optB86b-vdW predicts that TlPb<sub>2</sub>O<sub>2</sub>Br<sub>3</sub> in No. 12 has a density of 7.37 g/cm³ and an energy above competing phases of 11 meV/atom.
r²SCAN predicts that KCu3Te2 in C2/m has a net moment of 0.0 μB/atom.
r²SCAN predicts that Rh<sub>2</sub>BeSi in No. 123 has a net moment of 0.0 μB/atom.
r2SCAN+rVV10 gives ZrGeSb in P4/nmm an energy of formation of -0.7 eV/atom.
r²SCAN predicts that RbNaPd<sub>4</sub>P<sub>4</sub> in No. 38 has a volume of 22 Å³/atom.
band alignment in G0W0 (on r2SCAN's bands) predicts that the (010) surface of Li<sub>2</sub>PbZnO<sub>4</sub> in No. 31 has an ionisation energy by G0W0 at the most stable face of 7.40 eV and an electron affinity by G0W0 of 4.65 eV.
r²SCAN gives the (110) surface of La<sub>2</sub>ON in No. 123 a work function of 1.9 eV.
Measurements on NaTaO3 (Pnma) find a band gap of 4.0 eV (orthorhombic perovskite). G0W0 with spin-orbit coupling predicts that orthorhombic perovskite NaTaO<sub>3</sub> in No. 62 has a computed band gap of 4.5 eV.
r2SCAN+rVV10 predicts that ZnIn<sub>2</sub>Se<sub>4</sub> in No. 82 has an energy of formation of -0.7 eV/atom.
r²SCAN predicts that Ti<sub>2</sub>Cd<sub>2</sub>O in No. 164 has a volume of 15 Å³/atom.
r²SCAN gives the (001) surface of Ba<sub>2</sub>PtAg in No. 59 a surface energy of 0.3 J/m2.
Golden-rule ionisation rates on PBE orbitals with energies corrected to HSE06 predicts that a 40-µm-thick 4H-SiC layer with a doping concentration of 2 × 10¹⁵ cm⁻³ has a holes' ionisation threshold of 4.32 eV.